When a Ga substitutional on Al paired with a Ca substitutional on Al in alpha-aluminum oxide (charge 0, spin 1/2, about C1 symmetry, nucleus: Ga with 5 O at 1.84 to 2.10 Å, part of the defect, 2.3 Å from the atom with the most spin) is calculated with PBEsol on HSE06 geometries (remark: the isotropic part lacks core polarization), the isotropic hf interaction constant a of ⁶⁹Ga is -41.8 MHz and the dipolar hyperfine coupling T(⁶⁹Ga) (A∥ = A_iso + 2T) is -0.77 MHz.

We ran RPBE at r2SCAN's lattice on P on Si's site next to a vacancy of Si in 4H-SiC [P63mc] (4H polytype, charge -1, Cs symmetry) and found that its defect bond length d_P-C (shortest) is 1.706 angstrom.

We ran DFT (PBEsol) on molybdenum disilicide [No. 180] (C40, [-12-10](0001) shear, all other σij = 0) (remark: treated as a metal, though r2SCAN gives it a small gap) and found that its Cauchy shear stress at 19.2% shear strain is 24.3 GPa and its Cauchy shear stress at 21% shear strain is 23.7 GPa.

We ran LAK with a full core hole on r2SCAN geometries on an O atom (neighbours Ga at 1.87 Å (which has 4 O), Ga at 1.88 Å (4 O), Zn at 1.99 Å (4 O)) in amorphous Ga-Zn oxide (Ga:Zn = 1:1) (defect-free, quenched sample 6, 1 eV broadening, energy scale calibrated to ZnO's measured peak) (remark: not checked against measurements; a learned potential made the glass) and found that its maximum cross-section σ_max of the 1st of 2 O K-edge absorption peaks is 1.07 Mb and its σ_abs at O K-edge peak 2 of 2 is 1.00 Mb.

We ran HSE06 hybrid DFT on Pt at an interstitial site in normal spinel magnesium aluminate (remark: a lower state may be missing; this method missed its lab check on levels) and found that its 300 K emission peak width (FWHM) for capture of a CBM electron by the +1 charge state is 0.75 eV.

When a neutral Si atom on As's site in clean GaAs (111)A substrate with the (2×2) surface structure (lateral cell area of 1.66 nm²) is calculated with RPBE//r2SCAN+rVV10 (remark: r2SCAN+rVV10 missed its lab check; a carrier lies partly on the slab's underside), the ΔE_seg(6→2, 4-fold site), negative = favourable is -0.01 eV, the sixth-to-second-layer segregation energy for the threefold site, negative if favorable is 0.23 eV and the energy change on moving the atom from the sixth to the fourth layer is -0.04 eV.

When a shorted capacitor of tetragonal (P4mm) PbTiO3 (001) between Pt(001) electrodes (17 cation planes thick, ending in PbO, fcc Pt strained to fit the film, abrupt single-domain model, with Ba in place of all the outermost cations at its top interface) is calculated with r2SCAN+rVV10 (remark: not checked against measurements), the ΔE (Pup state minus P_down state) is 0.04 J/m^2.

When one excess Ge atom in hydrogenated a-Si with 10% H (charge state 0, averaged over cells) is calculated with r2SCAN meta-GGA (remark: not checked against measurements; a learned potential made the glass; a saddle is unconfirmed; an electronic state is unsure; may be too low, as a lower state was found), the effective migration barrier over 10 Å, measured from the lowest site is 2.48 eV.

We ran LAK on r2SCAN geometries on an O atom (bonded to 4 In; to 3 In without the defect; 2.80 Å from the defect) at an O vacancy with one H 2.8 Å away (charge -1; as H on metal; the missing O was bonded to 3 In; the metals nearest to the vacant site are In at 1.4 Å, Zn at 2.0 Å, Zn at 2.4 Å, In at 2.5 Å and Zn at 3.2 Å) in amorphous In-Zn oxide (In:Zn = 2:1) (remark: such values missed their lab check; a learned potential made the glass; the structure isn't a minimum in HSE06; it may ionize in a larger cell; metals trap two of the electrons, and in HSE06 such forms are almost never as stable as charge +1) and found that its ¹⁷O NMR quadrupolar coupling parameter C_Q is 2.92 MHz.

When the etch step (*O)2SiF2 + Cl(g) → (*O)SiClF2 + *O• (Cl• breaking the Si-O back bond, from the Si side) on α-quartz SiO2(0001) with 9.7 F per nm² (1.44 nm² cell) is calculated with r2SCAN+rVV10, the Bader charge of the reacting O atom at the transition state is -1.05 e, the Bader charge of the reacting Si atom at the transition state is 3.33 e and the Bader charge of the reacting Cl atom at the transition state is -0.69 e.

When the reaction Ti(CH3CH(CH2)O)* → Ti* + CH3CH(CH2)O* on Si/Ti-terminated Ti5Si3(0001) is calculated with r2SCAN+rVV10//rev-vdW-DF2 (remark: the same calculation in rev-vdW-DF2 missed its lab check; run without spin, with rev-vdW-DF2's change with spin added; the barrier may be too low, as DFT didn't follow the whole path), the ETS − EIS, with the adsorbed reactant as initial state is 1.45 eV.

We ran r2SCAN-D4//ωB97X-D3(BJ) on the metathesis reaction MoO2(C2H5)Cl + Zn(C2H5)2 → MoO2(C2H5)2 + Zn(C2H5)Cl in the gas phase (remark: not checked against measurements) and found that its ΔrH(298 K) is -23.8 kJ/mol.

We ran r2SCAN molecular dynamics on one impact of a neutral 25 eV F atom on F-terminated Si(100)-(2×1) (one F per dimer atom) (normal incidence, aimed 0.1 Å from the highest Si atom, on a line passing 0.59 Å from an F 1.5 Å above the top and 0.10 Å from an Si at the top, slab at 0 K, depths below the host's highest atom, negative above it) (remark: one trajectory, not a mean) and found that its E_kin,proj(t = 24.9 fs) is 11.65 eV, its E_kin,proj(t = 30.9 fs) is 9.16 eV, its E_kin,proj(t = 85 fs) is 0.54 eV, its E_kin,proj(t = 160 fs) is 0.39 eV, its E_kin,proj(t = 329.3 fs) is 1.42 eV and its E_kin,proj(t = 445.1 fs) is 0.32 eV.

When antipolar orthorhombic (Pbca) Hf0.5Zr0.5O2 co-doped with 3.12 cat.% Sr and 3.12 cat.% W (zero stress, one Hf15Zr15SrWO64 special quasirandom structure (SQS)) is calculated with DFT-LDA (remark: not checked against measurements), the energy relative to the polar orthorhombic Pca2_1 phase is -18.3 meV per formula unit.

When a Mn substitutional on Ga in IGZO [No. 10] (Ga and Zn ordered in rows, charge -1, spin 5/2, about Cs symmetry, nucleus: In with 6 O at 2.15 to 2.22 Å, 3.63 Å from the atom with the most spin, mean of 2 alike) is calculated with DD-PBE0 on HSE06 geometries, the NQCC of ¹¹⁵In is 164 MHz and the Voronoi spin population of the atom is 0.002 electrons.

When the etch step (*Ge)2(*GeH)Si(OH) + H2O(g) + H2O(g) → (*Ge)2Si(OH)2 + *GeH2 + H2O(g) (H2O breaking the Si-Ge dimer bond, with a second H2O as the proton's relay) on (100)-oriented Si0.5Ge0.5 with every surface dimer passivated as Si–OH and Ge–H, on alternate sides of the dimer row (site: Si, initial bonds: O 1.66 Å, Ge 2.39 Å, Ge 2.39 Å, Ge 2.46 Å, bond broken: 2.46 Å, cell area: 1.22 nm²) is calculated with HSE06-D3(BJ)//r2SCAN+rVV10 with a ωB97M-V cluster correction (remark: not checked against measurements; one random arrangement of the alloy), the energy of co-adsorption of both molecules prior to reaction (exothermic negative) is -1.23 eV, the net energy change from isolated reactants to isolated products is -1.04 eV, the reaction energy from separated reactants to adsorbed products is -1.33 eV and the desorption energy E_des of the volatile product is 0.30 eV.

When C diffusion into the Al-terminated Al3Ta(110) surface (1.4 × 10¹⁴ C atoms/cm², from the preferred adsorption site to the preferred site up to 2.15 Å below the surface) is calculated with RPBE + harmonic transition-state theory on rescaled rev-vdW-DF2 geometries and vibrations (remark: not checked against measurements), the lg(k/s⁻¹) at 200 °C is 0.5, the lg(k/s⁻¹) at 300 °C is 2.7 and the lg(k/s⁻¹) at 400 °C is 4.2.

When Pt at an interstitial site in cubic yttria (most stable configuration on the diffusion path) is calculated with HSE06 hybrid DFT (remark: not checked against measurements), the relaxation volume of the defect with charge 0 is 21.7 Å3.

We ran rev-vdW-DF2 on Ni(CH3N(CH3)CH2C(CH3)O) adsorbed on Al-terminated NiAl(100) and found that its net charge of the adsorbed species by Bader analysis is -2.71 e, its work function change upon adsorption at one adsorbate per 1.0 nm² is -0.70 eV and its highest harmonic vibrational frequency of the adsorbate is 3067 cm-1.

We ran DD-r2SCAN on a S substitutional on O paired with a N substitutional on O in beta-gallium(III) oxide (lowest-energy structure taken separately for each charge) (remark: not checked against measurements) and found that its V_rel (q = +1, EF = VBM) is 12.5 Å3, its Ω_rel for q = +1 with EF at the conduction-band minimum is 19.6 Å3, its biaxial strain coefficient of the formation energy ((001) plane, tensile strain positive) in charge state +1, Fermi energy at the valence-band maximum is -333 meV/% and its strain coefficient of the formation energy for uniaxial stress along [100], tension positive, charge state q = +1, EF = VBM is -118 meV/%.

When Mg on B's site next to Si on B's site in BN [F-43m] (charge 0, atom: Si with 4 N at 1.64 to 1.69 Å, part of the defect) is calculated with HSE06 ΔSCF on r2SCAN geometries (remark: such values missed their lab check; the frozen core may make Si's shifts 10 to 20% too large), the Si 2p core-level shift with respect to Si_B in the +1 charge state is -0.82 eV.

When As on Si's site near the interface of SiO2 on Si(001) (model 3) (1.6 Å into the amorphous SiO2 from interface 2, at a site bonded to 4 O, Fermi level at the VBM of Si, against grey As and Si) is calculated with HISS (remark: one site in one model; not checked against measurements), the defect formation energy in charge state 0 is 6.06 eV and the defect formation energy in charge state -1 is 7.33 eV.

When the metathesis reaction ZrH2F2 + SiH4 → ZrH3F + SiH3F in the gas phase is calculated with ωB97M-V//ωB97X-D3(BJ) (remark: not checked against measurements), the ΔrH(298 K) is 116.8 kJ/mol, the ΔGr at 1 bar and 100 °C is 114.0 kJ/mol, the ΔGr at 1 bar and 200 °C is 113.2 kJ/mol, the ΔGr at 1 bar and 300 °C is 112.5 kJ/mol and the ΔGr at 1 bar and 400 °C is 111.7 kJ/mol.

We ran r2SCAN meta-GGA on an As vacancy in the interface region of Al2O3 on As-terminated In0.5Ga0.5As(001) (d = 9.7 Å from interface 1 on the In0.5Ga0.5As side, upper In0.5Ga0.5As (001) face with As termination contacting Al2O3, 2×Ga + 2×In coordination) (remark: one site in one model; one charge is only metastable; the defect moves or rebonds away from this site; not converged with the cell's size; the same calculation in HSE06 missed its lab check) and found that its trap energy ET − EV for the -1/-3 transition, with respect to the In0.5Ga0.5As valence band is 0.73 eV and its trap energy ET − EV for the -2/-3 transition, with respect to the In0.5Ga0.5As valence band is 0.62 eV.

When Ge–Ge bond oxidation in GeH2(GeH3)-GeH3 (a germanium cluster model) by H2O2 in aqueous solution (extra explicit H2O: 4, etchant: 1 mol/L, mechanism: one-step oxidation) is calculated with ωB97M-V/SMD//B3LYP-D4 (remark: this method missed its lab check; the change with temperature is unreliable; ωB97M-V's barriers for Ge and SiGe are far above those from measured etch rates), the free energy of activation ΔG_act (80 °C, max. rise from reactants or any prior minimum) is 176.3 kJ/mol and the log10(k_Eyring/s⁻¹) per bond at 80 °C with 1 mol/L etchant is -13.2.

When a Ti atom (bonded to 2 O at 1.97 to 2.16 Å, 2 N at 1.99 to 2.05 Å and 1 F at 2.22 Å; bonded to the added F; in the electrode's outer plane that the polarization points towards) at F on O's site (1.1 Å outside the electrode's outer plane that the polarization points towards) in a stack of TiN(111)/orthorhombic Hf0.5Zr0.5O2/TiN(111) stack is calculated with LAK ΔSCF on r2SCAN geometries (remark: atoms' shifts narrowly missed their lab check; one small model of the interface; includes a wider rearrangement of the stack; atoms move off their sites; the stack's own moments are left out), the Ti 2p3/2 XPS peak position in binding energy (EF = 0, calibrated to one measured peak) is 454.52 eV and the Ti 2p core-electron binding energy (CEBE) minus its mean inside the electrode without the defect is -0.47 eV.

When a near-interface V_O(H)_2 defect in the Al2O3/4H-SiC(0001) stack (0.8 Å deep in amorphous Al2O3 measured from interface 1, Al2O3 on the (0001) Si face of 4H-SiC) is calculated with HISS (remark: one site in one model; the passivant doesn't stay bonded at the defect; the same calculation in HSE06 missed its lab check), the defect level (+4/+2) above EV of 4H-SiC is 0.25 eV.

When (CH3)2NNH2* → CH3N(CH2)NH2* + H* on Ru(0001) precovered with 9.8 O/nm² (lateral cell area: 1.02 nm²) is calculated with r2SCAN+rVV10//rev-vdW-DF2 (remark: the same calculation in rev-vdW-DF2 missed its lab check on clean surfaces' barriers), the ETS − EIS, with the adsorbed reactant as initial state is 1.23 eV and the TS energy shift, covered minus clean surface, gas-referenced is 0.39 eV.

We ran PBE0-D3(BJ)//ωB97X-D3(BJ) (ωB97X-V for some structures) on the product complex of the gas-phase ligand exchange MnCp2 + AlCl3 → MnCpCl + AlCpCl2 (sextet) (remark: not checked against measurements; a ground state's spin is unsure) and found that its H − H(separated reactants) at 298 K is -132.5 kJ/mol.

When the recoil ejection of F from the surface of surface obtained by adding 15.2 F atoms per nm² to bare Mo(100) (momentum imparted along the outward normal to the topmost atom, F, held to the surface by 2 F-Mo bonds, 0.79 nm² surface cell at 0 K) is calculated with RPBE on r2SCAN geometries (remark: the same calculation in r2SCAN missed its lab check on differences between elements' cohesive energies), the E_removal (neutral F to infinite separation, unrelaxed) is 4.18 eV.

When a Ga atom (bonded to 4 O; 3.34 Å from the defect) at interstitial H (charge -1; as a hydroxyl; nearest metals Ga at 2.5 Å, Ga at 2.7 Å, Ga at 3.1 Å, Ga at 3.3 Å and Ga at 3.3 Å) in amorphous Ga-Zn oxide (Ga:Zn = 2:1) is calculated with r2SCAN meta-GGA (remark: such values missed their lab check; a learned potential made the glass; metals trap two of the electrons; includes a lasting rearrangement of the glass), the NQCC C_Q for Ga-71 is 14.1 MHz and the quadrupole asymmetry parameter η is 0.53.

When Pt adatom on freestanding pristine 1H-WSe2 monolayer, biaxially stretched by 6% is calculated with RPBE on r2SCAN+rVV10 geometries (remark: not checked against measurements), the penetration barrier through the sheet from the most stable site is 1.00 eV.